Calculated properties

- InGaZnO4 (amorphous), O atom (bonded to 1 In, 1 Ga and 1 Zn; 3.51 Å from the defect) at an O vacancy holding one H (charge -1; as H on metal; the missing O was bonded to 2 Ga and 1 Zn; nearest metals Ga at 1.9 Å, Zn at 2.1 Å, Ga at 2.7 Å, Ga at 3.1 Å and Zn at 3.4 Å): HSE06 on r2SCAN geometries (remark: such values missed their lab check; a learned potential made the glass; it may ionize in a larger cell; metals trap two of the electrons, and in HSE06 such forms are almost never as stable as charge +1) C_Q(¹⁷O) 5.54 MHz